When trigonal PbCdSSe (No. 156) (with the lattice vectors of PbHgSSe) is calculated with PBEsol, the calculated smallest valence-to-conduction band gap at the same k-point is 1.331 eV.

When trigonal ZrHf$_2$SSe$_5$ (No. 156) is calculated with r²SCAN+rVV10, the calculated smallest valence-to-conduction band gap at the same k-point is 1.229 eV.

When trigonal Ba$_3$CaTa$_2$O$_9$ (No. 164) (sheared by +1.5% between the [1$\bar{1}$00] and [11$\bar{2}$0] axes) is calculated with PBEsol, the wavenumber of the lowest-lying optical phonon at the Brillouin zone centre (negative if imaginary) is -29.09 cm⁻¹, the ⟨ε$_∞$⟩ is 4.625 and the polarization-averaged long-wavelength refractive index is 2.151.

When tetragonal Ti$_3$Mo$_2$Zn (No. 123) is calculated with r2SCAN, the formation enthalpy is -0.14 eV atom⁻¹.

When hexagonal Hf$_2$Al (No. 189) is calculated with PBEsol, the volume per atom is 19.8 Å3/atom.

We ran SevenNet-0 (machine-learned potential) on Rb3LaCl6 (R-3) and found that its formation enthalpy is -2.24 eV atom⁻¹.

When BeAg2TiS4 (I-42m) (-1% uniaxial strain along [100]) is calculated with PBEsol, the wavenumber of the lowest-lying optical phonon at the Brillouin zone centre (negative if imaginary) is 45.71 cm⁻¹.

We ran r2SCAN on MgIn2GeN4 (I-42m) (-0.5% biaxial strain in the (100) plane) and found that its strain energy E$_s$ is 0.409 meV per atom and its ⟨σ$_∥$⟩ (tension positive) is -0.969 GPa.